Relaxed structures from a DFT study of SiH2CH3 adsorbed on Ni/Si-terminated NiSi(111) precovered with 1.9 (EtCp) per nm²

They can include metastable forms and reference structures, such as a clean host or a free molecule. Learned potentials proposed many of the starting structures, and made any amorphous part.

A slab (C22H32Ni56Si65), relaxed in rev-vdW-DF2 with the first 68 atoms held:
175
Lattice="12.7812 0 0 -2.3901 12.0786 0 0 0 27.5" pbc="T T F"
Si 12.391 1.375 6
Si 5.402 4.395 6
Si 11.195 7.415 6
Si 4.207 10.434 6
Ni 7.761 0.351 6.214
Ni 0.773 3.371 6.214
Ni 6.566 6.391 6.214
Ni -0.422 9.41 6.214
Si 2.795 2.331 6.349
Si 8.588 5.351 6.349
Si 1.6 8.37 6.349
Si 7.393 11.39 6.349
Si 8.068 2.721 6.425
Si 1.08 5.741 6.425
Si 6.873 8.76 6.425
Si -0.115 11.78 6.425
Ni 10.09 1.681 6.56
Ni 3.102 4.701 6.56
Ni 8.895 7.721 6.56
Ni 1.907 10.74 6.56
Si 5.46 0.657 6.774
Si 11.253 3.677 6.774
Si 4.265 6.697 6.774
Si 10.058 9.716 6.774
Ni 4.741 2.824 7.511
Ni 10.534 5.844 7.511
Ni 3.546 8.863 7.511
Ni 9.339 11.883 7.511
Ni 1.213 1.257 7.78
Ni 7.007 4.277 7.78
Ni 0.018 7.296 7.78
Ni 5.811 10.316 7.78
Si 7.483 0.404 8.517
Si 0.494 3.424 8.517
Si 6.288 6.443 8.517
Si -0.701 9.463 8.517
Ni 8.646 2.4 8.731
Ni 1.658 5.42 8.731
Ni 7.451 8.439 8.731
Ni 0.463 11.459 8.731
Si 10.668 1.36 8.866
Si 3.16 1.75 8.942
Si 3.68 4.379 8.866
Si 8.953 4.77 8.942
Si 9.473 7.399 8.866
Si 1.965 7.789 8.942
Si 2.485 10.419 8.866
Si 7.758 10.809 8.942
Ni 5.182 0.71 9.077
Ni 10.975 3.73 9.077
Ni 3.987 6.749 9.077
Ni 9.78 9.769 9.077
Si 6.345 2.706 9.291
Si -0.643 5.725 9.291
Si 5.15 8.745 9.291
Si -1.838 11.765 9.291
Ni -0.167 1.853 10.028
Ni 5.627 4.873 10.028
Ni -1.362 7.892 10.028
Ni 4.432 10.912 10.028
Ni 9.087 0.286 10.296
Ni 2.099 3.305 10.296
Ni 7.892 6.325 10.296
Ni 0.903 9.345 10.296
Si 8.368 2.453 11.033
Si 1.38 5.472 11.033
Si 7.173 8.492 11.033
Si 0.185 11.512 11.033
Ni 8.345 10.505 11.249
Ni 3.725 1.441 11.252
Ni 9.541 4.466 11.263
Ni 2.543 7.496 11.269
Si 5.731 0.372 11.411
Si 11.567 3.394 11.403
Si 4.051 3.789 11.44
Si 4.547 6.415 11.411
Si 9.834 6.831 11.433
Si 10.341 9.432 11.417
Si 2.855 9.832 11.448
Si 11.044 0.767 11.469
Ni 6.081 2.72 11.569
Ni -0.925 5.746 11.573
Ni 4.885 8.769 11.576
Ni -2.104 11.786 11.582
Si 7.258 4.736 11.723
Si 6.08 10.772 11.724
Si 1.436 1.743 11.842
Si 0.268 7.742 11.775
Ni 7.637 0.881 12.592
Ni 0.719 3.911 12.606
Ni 6.435 6.933 12.605
Ni -0.533 9.927 12.604
Ni 9.932 2.335 12.809
Ni 2.973 5.365 12.807
Ni 8.729 8.38 12.817
Ni 1.744 11.379 12.812
Si 3.438 1.372 13.619
Ni 4.639 3.38 13.646
Si 9.142 4.382 13.641
Ni 10.281 6.425 13.636
Si 8.015 10.451 13.649
Ni 11.587 0.421 13.693
Si 2.214 7.401 13.671
Ni 3.388 9.422 13.658
Si 11.849 2.82 13.936
Ni 6.859 4.701 13.866
Ni -0.114 7.597 13.944
Ni 5.677 10.742 13.858
Si 6.786 2.497 14.017
Si -0.545 5.356 13.966
Si 5.544 8.543 14.025
Si 10.653 8.708 14.001
Si -1.404 11.588 14.003
Si 3.641 11.727 14.043
Ni 1.101 1.763 14.111
Si 4.841 5.695 14.063
Si 9.321 0.629 14.213
Si 2.455 3.718 14.24
Si 8.075 6.701 14.243
Si 1.144 9.675 14.225
C 7.136 1.655 15.733
C -1.064 10.709 15.715
C 6.215 0.41 15.841
H 0.973 1.611 15.774
C 5.889 7.713 15.752
C 10.816 9.447 15.795
C 8.574 1.097 15.949
C 4.983 6.457 15.861
C 0.377 10.169 15.945
C 7.331 7.17 15.98
H 9.832 9.646 16.248
H 5.229 0.633 16.277
Si 1.644 2.986 16.267
H 3.986 6.67 16.277
H 9.234 1.818 16.457
H 6.9 2.383 16.531
H 7.982 7.904 16.483
C -1.115 8.445 16.53
H 5.64 8.443 16.545
H 7.58 10.527 16.48
H 1.031 10.883 16.474
H -1.324 11.424 16.519
H 8.997 4.901 16.637
H 2.185 8.205 16.645
C 4.659 11.51 16.615
C 5.82 5.497 16.655
C 7.113 5.888 16.746
C 0.17 8.861 16.66
C 5.959 11.884 16.697
H 0.477 3.68 16.896
H 0.772 6.119 16.895
H 11.28 7.486 16.879
H 5.43 4.553 17.047
H 4.259 10.571 17.008
H 3.732 1.906 17.082
H 11.051 0.527 17.282
C 1.315 8.173 17.332
C 7.085 11.095 17.297
C 8.238 5.156 17.406
C 2.886 2.418 17.564
H 7.868 4.2 17.813
C 1.047 6.736 17.765
H 6.672 10.339 17.986
C 8.152 11.94 17.998
H 3.282 3.289 18.109
H 9.329 6.913 18.128
H 1.94 6.293 18.23
H 1.623 8.79 18.199
H 2.425 1.735 18.293
C 8.923 5.966 18.515
H 0.224 6.678 18.494
H 8.919 11.295 18.453
H 10.105 0.485 18.793
H 9.757 5.4 18.953
H 8.213 6.211 19.319

A slab (C22H32Ni56Si65), relaxed in rev-vdW-DF2 with the first 68 atoms held:
175
Lattice="12.7812 0 0 -2.3901 12.0786 0 0 0 27.5" pbc="T T F"
Si 12.391 1.375 6
Si 5.402 4.395 6
Si 11.195 7.415 6
Si 4.207 10.434 6
Ni 7.761 0.351 6.214
Ni 0.773 3.371 6.214
Ni 6.566 6.391 6.214
Ni -0.422 9.41 6.214
Si 2.795 2.331 6.349
Si 8.588 5.351 6.349
Si 1.6 8.37 6.349
Si 7.393 11.39 6.349
Si 8.068 2.721 6.425
Si 1.08 5.741 6.425
Si 6.873 8.76 6.425
Si -0.115 11.78 6.425
Ni 10.09 1.681 6.56
Ni 3.102 4.701 6.56
Ni 8.895 7.721 6.56
Ni 1.907 10.74 6.56
Si 5.46 0.657 6.774
Si 11.253 3.677 6.774
Si 4.265 6.697 6.774
Si 10.058 9.716 6.774
Ni 4.741 2.824 7.511
Ni 10.534 5.844 7.511
Ni 3.546 8.863 7.511
Ni 9.339 11.883 7.511
Ni 1.213 1.257 7.78
Ni 7.007 4.277 7.78
Ni 0.018 7.296 7.78
Ni 5.811 10.316 7.78
Si 7.483 0.404 8.517
Si 0.494 3.424 8.517
Si 6.288 6.443 8.517
Si -0.701 9.463 8.517
Ni 8.646 2.4 8.731
Ni 1.658 5.42 8.731
Ni 7.451 8.439 8.731
Ni 0.463 11.459 8.731
Si 10.668 1.36 8.866
Si 3.16 1.75 8.942
Si 3.68 4.379 8.866
Si 8.953 4.77 8.942
Si 9.473 7.399 8.866
Si 1.965 7.789 8.942
Si 2.485 10.419 8.866
Si 7.758 10.809 8.942
Ni 5.182 0.71 9.077
Ni 10.975 3.73 9.077
Ni 3.987 6.749 9.077
Ni 9.78 9.769 9.077
Si 6.345 2.706 9.291
Si -0.643 5.725 9.291
Si 5.15 8.745 9.291
Si -1.838 11.765 9.291
Ni -0.167 1.853 10.028
Ni 5.627 4.873 10.028
Ni -1.362 7.892 10.028
Ni 4.432 10.912 10.028
Ni 9.087 0.286 10.296
Ni 2.099 3.305 10.296
Ni 7.892 6.325 10.296
Ni 0.903 9.345 10.296
Si 8.368 2.453 11.033
Si 1.38 5.472 11.033
Si 7.173 8.492 11.033
Si 0.185 11.512 11.033
Ni 8.34 10.503 11.244
Ni 3.733 1.442 11.267
Ni 9.537 4.465 11.268
Ni 2.546 7.492 11.267
Si 5.721 0.356 11.427
Si 11.556 3.38 11.426
Si 4.052 3.782 11.445
Si 4.532 6.398 11.425
Si 9.835 6.831 11.433
Si 10.34 9.439 11.419
Si 11.043 0.764 11.497
Si 2.854 9.826 11.453
Ni 6.081 2.711 11.566
Ni -0.925 5.746 11.575
Ni 4.883 8.76 11.573
Ni -2.099 11.796 11.604
Si 1.446 1.735 11.746
Si 7.251 4.732 11.729
Si 6.075 10.77 11.727
Si 0.275 7.737 11.757
Ni 7.631 0.876 12.592
Ni 0.703 3.908 12.576
Ni 6.43 6.922 12.598
Ni -0.531 9.909 12.598
Ni 9.936 2.346 12.818
Ni 2.957 5.311 12.821
Ni 8.729 8.383 12.812
Ni 1.726 11.348 12.832
Ni 4.605 3.35 13.64
Si 9.136 4.379 13.646
Ni 10.275 6.419 13.636
Si 8.006 10.454 13.642
Ni 11.587 0.422 13.724
Si 3.375 1.334 13.654
Si 2.207 7.357 13.676
Ni 3.377 9.394 13.658
Ni 1.05 1.712 13.898
Ni 6.849 4.69 13.875
Ni -0.134 7.557 13.907
Ni 5.67 10.739 13.862
Si 6.752 2.482 14.018
Si 11.865 2.811 14.024
Si -0.561 5.32 13.968
Si 5.546 8.536 14.016
Si 10.657 8.7 14.012
Si -1.351 11.587 14.016
Si 3.625 11.705 14.044
Si 4.818 5.669 14.058
Si 9.319 0.638 14.213
Si 8.074 6.699 14.23
Si 1.126 9.605 14.244
Si 2.369 3.601 14.266
C 7.118 1.636 15.732
C 5.895 7.701 15.739
C -1.057 10.706 15.716
C 6.2 0.388 15.838
C 4.993 6.444 15.848
C 10.776 9.48 15.798
C 8.559 1.086 15.947
C 7.339 7.166 15.966
C 0.359 10.108 15.967
H 9.777 9.735 16.185
H 5.216 0.606 16.282
H 4.003 6.655 16.281
H 9.214 1.804 16.466
H 6.878 2.363 16.531
H 7.989 7.897 16.474
H 5.641 8.429 16.532
H 7.591 10.527 16.459
H 1.035 10.814 16.48
H -1.299 11.426 16.521
Si 2.037 3.731 16.595
H 9.061 4.978 16.645
C 5.837 5.477 16.625
C -1.23 8.501 16.628
C 4.652 11.483 16.597
C 7.129 5.874 16.719
C 5.952 11.862 16.68
H 1.907 7.779 16.777
C 0.072 8.853 16.754
H 0.577 3.776 16.94
H 5.447 4.535 17.021
H 11.111 7.588 17.031
H 4.255 10.541 16.985
H 2.414 1.306 17.074
H 2.66 4.98 17.146
H 3.924 2.235 17.242
H 11.027 0.525 17.318
C 7.078 11.074 17.28
C 2.842 2.249 17.446
C 8.257 5.156 17.389
C 1.146 8.135 17.503
H 7.915 4.165 17.73
H 0.171 6.201 17.739
H 6.663 10.301 17.948
C 8.125 11.918 18.012
H 1.681 8.872 18.132
H 9.204 6.93 18.258
C 0.652 6.972 18.359
H 2.695 2.295 18.536
H 8.892 11.272 18.465
C 8.848 5.938 18.571
H 10.06 0.44 18.814
H 1.485 6.495 18.893
H 9.701 5.398 19.007
H -0.082 7.318 19.102
H 8.094 6.086 19.358

A slab (C22H32Ni56Si65), relaxed in rev-vdW-DF2 with the first 68 atoms held:
175
Lattice="12.7812 0 0 -2.3901 12.0786 0 0 0 27.5" pbc="T T F"
Si 12.391 1.375 6
Si 5.402 4.395 6
Si 11.195 7.415 6
Si 4.207 10.434 6
Ni 7.761 0.351 6.214
Ni 0.773 3.371 6.214
Ni 6.566 6.391 6.214
Ni -0.422 9.41 6.214
Si 2.795 2.331 6.349
Si 8.588 5.351 6.349
Si 1.6 8.37 6.349
Si 7.393 11.39 6.349
Si 8.068 2.721 6.425
Si 1.08 5.741 6.425
Si 6.873 8.76 6.425
Si -0.115 11.78 6.425
Ni 10.09 1.681 6.56
Ni 3.102 4.701 6.56
Ni 8.895 7.721 6.56
Ni 1.907 10.74 6.56
Si 5.46 0.657 6.774
Si 11.253 3.677 6.774
Si 4.265 6.697 6.774
Si 10.058 9.716 6.774
Ni 4.741 2.824 7.511
Ni 10.534 5.844 7.511
Ni 3.546 8.863 7.511
Ni 9.339 11.883 7.511
Ni 1.213 1.257 7.78
Ni 7.007 4.277 7.78
Ni 0.018 7.296 7.78
Ni 5.811 10.316 7.78
Si 7.483 0.404 8.517
Si 0.494 3.424 8.517
Si 6.288 6.443 8.517
Si -0.701 9.463 8.517
Ni 8.646 2.4 8.731
Ni 1.658 5.42 8.731
Ni 7.451 8.439 8.731
Ni 0.463 11.459 8.731
Si 10.668 1.36 8.866
Si 3.16 1.75 8.942
Si 3.68 4.379 8.866
Si 8.953 4.77 8.942
Si 9.473 7.399 8.866
Si 1.965 7.789 8.942
Si 2.485 10.419 8.866
Si 7.758 10.809 8.942
Ni 5.182 0.71 9.077
Ni 10.975 3.73 9.077
Ni 3.987 6.749 9.077
Ni 9.78 9.769 9.077
Si 6.345 2.706 9.291
Si -0.643 5.725 9.291
Si 5.15 8.745 9.291
Si -1.838 11.765 9.291
Ni -0.167 1.853 10.028
Ni 5.627 4.873 10.028
Ni -1.362 7.892 10.028
Ni 4.432 10.912 10.028
Ni 9.087 0.286 10.296
Ni 2.099 3.305 10.296
Ni 7.892 6.325 10.296
Ni 0.903 9.345 10.296
Si 8.368 2.453 11.033
Si 1.38 5.472 11.033
Si 7.173 8.492 11.033
Si 0.185 11.512 11.033
Ni 9.54 4.465 11.248
Ni 3.739 1.456 11.272
Ni 2.528 7.48 11.251
Ni 8.348 10.506 11.265
Si 5.742 0.372 11.416
Si 11.028 0.792 11.434
Si 11.534 3.391 11.419
Si 4.05 3.793 11.444
Si 4.534 6.412 11.41
Si 10.372 9.433 11.404
Si 2.855 9.83 11.445
Si 9.849 6.806 11.469
Ni 6.079 2.728 11.574
Ni -0.909 5.745 11.582
Ni 4.885 8.761 11.571
Ni -2.121 11.786 11.574
Si 7.275 4.731 11.722
Si 6.065 10.775 11.719
Si 1.463 1.702 11.774
Si 0.24 7.782 11.842
Ni 7.631 0.892 12.6
Ni 0.66 3.886 12.603
Ni 6.442 6.918 12.587
Ni -0.475 9.95 12.607
Ni 9.92 2.335 12.821
Ni 2.936 5.338 12.809
Ni 8.737 8.374 12.809
Ni 1.783 11.407 12.816
Ni 11.469 0.382 13.638
Si 9.209 4.411 13.647
Si 2.242 7.411 13.617
Si 7.94 10.417 13.647
Si 3.405 1.36 13.674
Ni 4.578 3.381 13.651
Ni 10.391 6.459 13.693
Ni 3.442 9.42 13.651
Ni 1.077 1.555 13.942
Ni 6.871 4.705 13.855
Si 10.655 8.858 13.937
Ni 5.659 10.737 13.857
Si 6.736 2.506 14.007
Si 11.845 2.665 14.003
Si -0.211 5.547 14.002
Si 4.832 5.682 14.036
Si 5.587 8.535 14.008
Si -1.745 11.393 13.966
Ni -0.094 7.801 14.111
Si 3.65 11.727 14.093
Si 2.335 3.633 14.223
Si 8.124 6.669 14.212
Si 1.258 9.759 14.242
Si 9.259 0.652 14.251
C 7.077 1.7 15.74
C 0.129 4.668 15.714
C 5.931 7.687 15.72
C 12.008 3.407 15.796
C 5.013 6.441 15.831
H -0.216 7.646 15.776
C 6.177 0.443 15.882
C 1.569 4.127 15.943
C 7.37 7.138 15.946
C 8.516 1.162 15.981
H 11.023 3.609 16.247
H 5.173 0.671 16.275
H 4.027 6.664 16.268
Si 0.452 9.022 16.27
H 9.177 1.91 16.454
C 0.073 2.407 16.535
H 6.828 2.442 16.521
H 8.785 4.51 16.484
H 2.224 4.84 16.473
H -0.13 5.385 16.517
H 8.024 7.864 16.456
H 5.685 8.419 16.509
H 3.381 2.183 16.645
C 5.849 5.467 16.61
C 1.361 2.819 16.661
C 7.148 5.847 16.695
C 4.614 11.608 16.742
H 7.717 10.902 16.771
C 5.904 12.009 16.823
H 1.991 0.08 16.865
H 12.464 1.45 16.889
H -0.715 9.713 16.903
H 5.452 4.528 17.003
H 2.557 7.969 17.076
H 4.209 10.698 17.192
C 2.509 2.133 17.329
C 8.275 5.066 17.3
H 9.834 6.595 17.309
C 7.05 11.36 17.533
C 1.702 8.461 17.563
C 2.257 0.688 17.743
H 10.054 0.078 17.995
H 7.865 4.301 17.98
C 9.327 5.92 18.017
H 2.083 9.335 18.114
H 3.155 0.249 18.204
H 2.808 2.742 18.205
H 6.102 9.49 18.159
H 1.253 7.764 18.286
H 1.434 0.611 18.47
H 10.096 5.281 18.475
C 6.672 10.326 18.59
H 8.874 6.533 18.811
H 7.572 9.903 19.06
H 6.054 10.779 19.379

A slab (C22H32Ni56Si65), relaxed in rev-vdW-DF2 with the first 68 atoms held:
175
Lattice="12.7812 0 0 -2.3901 12.0786 0 0 0 27.5" pbc="T T F"
Si 12.391 1.375 6
Si 5.402 4.395 6
Si 11.195 7.415 6
Si 4.207 10.434 6
Ni 7.761 0.351 6.214
Ni 0.773 3.371 6.214
Ni 6.566 6.391 6.214
Ni -0.422 9.41 6.214
Si 2.795 2.331 6.349
Si 8.588 5.351 6.349
Si 1.6 8.37 6.349
Si 7.393 11.39 6.349
Si 8.068 2.721 6.425
Si 1.08 5.741 6.425
Si 6.873 8.76 6.425
Si -0.115 11.78 6.425
Ni 10.09 1.681 6.56
Ni 3.102 4.701 6.56
Ni 8.895 7.721 6.56
Ni 1.907 10.74 6.56
Si 5.46 0.657 6.774
Si 11.253 3.677 6.774
Si 4.265 6.697 6.774
Si 10.058 9.716 6.774
Ni 4.741 2.824 7.511
Ni 10.534 5.844 7.511
Ni 3.546 8.863 7.511
Ni 9.339 11.883 7.511
Ni 1.213 1.257 7.78
Ni 7.007 4.277 7.78
Ni 0.018 7.296 7.78
Ni 5.811 10.316 7.78
Si 7.483 0.404 8.517
Si 0.494 3.424 8.517
Si 6.288 6.443 8.517
Si -0.701 9.463 8.517
Ni 8.646 2.4 8.731
Ni 1.658 5.42 8.731
Ni 7.451 8.439 8.731
Ni 0.463 11.459 8.731
Si 10.668 1.36 8.866
Si 3.16 1.75 8.942
Si 3.68 4.379 8.866
Si 8.953 4.77 8.942
Si 9.473 7.399 8.866
Si 1.965 7.789 8.942
Si 2.485 10.419 8.866
Si 7.758 10.809 8.942
Ni 5.182 0.71 9.077
Ni 10.975 3.73 9.077
Ni 3.987 6.749 9.077
Ni 9.78 9.769 9.077
Si 6.345 2.706 9.291
Si -0.643 5.725 9.291
Si 5.15 8.745 9.291
Si -1.838 11.765 9.291
Ni -0.167 1.853 10.028
Ni 5.627 4.873 10.028
Ni -1.362 7.892 10.028
Ni 4.432 10.912 10.028
Ni 9.087 0.286 10.296
Ni 2.099 3.305 10.296
Ni 7.892 6.325 10.296
Ni 0.903 9.345 10.296
Si 8.368 2.453 11.033
Si 1.38 5.472 11.033
Si 7.173 8.492 11.033
Si 0.185 11.512 11.033
Ni 8.34 10.504 11.245
Ni 3.734 1.444 11.269
Ni 9.539 4.466 11.271
Ni 2.544 7.492 11.265
Si 5.726 0.361 11.422
Si 11.556 3.378 11.426
Si 4.052 3.783 11.447
Si 4.532 6.399 11.424
Si 9.835 6.832 11.426
Si 10.341 9.443 11.414
Si 2.855 9.827 11.449
Si 11.045 0.762 11.501
Ni 6.081 2.714 11.568
Ni -0.927 5.742 11.568
Ni 4.884 8.759 11.572
Ni -2.097 11.797 11.605
Si 7.252 4.732 11.728
Si 6.075 10.77 11.728
Si 1.447 1.734 11.751
Si 0.271 7.736 11.772
Ni 7.632 0.878 12.594
Ni 0.706 3.905 12.574
Ni 6.43 6.922 12.597
Ni -0.533 9.915 12.606
Ni 9.94 2.344 12.82
Ni 2.957 5.312 12.821
Ni 8.725 8.378 12.807
Ni 1.734 11.363 12.82
Ni 4.601 3.353 13.644
Si 9.134 4.375 13.648
Ni 10.276 6.415 13.622
Si 8.011 10.453 13.644
Ni 11.591 0.418 13.733
Si 3.376 1.338 13.661
Si 2.213 7.365 13.667
Ni 3.389 9.4 13.652
Ni 1.054 1.705 13.906
Ni 6.846 4.689 13.872
Ni -0.126 7.571 13.934
Ni 5.674 10.741 13.864
Si 6.747 2.482 14.022
Si 11.87 2.811 14.023
Si -0.552 5.327 13.952
Si 5.555 8.538 14.016
Si 10.649 8.702 13.989
Si -1.363 11.577 14.047
Si 3.629 11.709 14.045
Si 4.817 5.672 14.059
Si 9.321 0.64 14.215
Si 8.075 6.693 14.228
Si 1.147 9.633 14.224
Si 2.365 3.607 14.274
C 7.119 1.637 15.735
C 5.901 7.702 15.739
C -1.044 10.664 15.738
C 6.203 0.387 15.841
C 4.995 6.447 15.849
C 10.804 9.423 15.791
C 8.561 1.089 15.949
C 7.343 7.162 15.965
C 0.387 10.086 15.955
H 9.819 9.638 16.236
H 5.219 0.603 16.287
H 4.007 6.659 16.282
H 9.215 1.809 16.467
H 6.879 2.362 16.535
H 7.994 7.892 16.472
C -1.155 8.393 16.511
H 5.649 8.43 16.533
H 7.61 10.545 16.454
H 1.046 10.778 16.503
Si 1.994 3.782 16.599
H 9.042 4.936 16.633
C 5.836 5.478 16.627
H 2.053 7.824 16.562
C 0.145 8.762 16.639
H -1.29 11.364 16.559
C 4.659 11.482 16.596
C 7.129 5.871 16.72
C 5.958 11.864 16.679
H 0.53 3.902 16.912
H 11.223 7.437 16.854
H 5.444 4.538 17.023
H 4.269 10.536 16.981
H 2.23 1.349 17.112
H 2.655 5.008 17.163
H 11.024 0.541 17.34
H 3.791 2.19 17.273
C 1.241 7.989 17.298
C 7.087 11.079 17.277
C 8.254 5.146 17.386
C 2.712 2.269 17.475
H 0.869 6.991 17.582
H 7.898 4.169 17.752
H 6.675 10.296 17.935
C 8.123 11.924 18.024
H 9.266 6.911 18.2
H 2.246 9.687 18.249
C 8.881 5.939 18.542
C 1.833 8.704 18.52
H 8.892 11.28 18.476
H 2.566 2.337 18.564
H 10.047 0.435 18.828
H 9.721 5.384 18.984
H 2.646 8.107 18.959
H 8.141 6.131 19.332
H 1.067 8.863 19.293
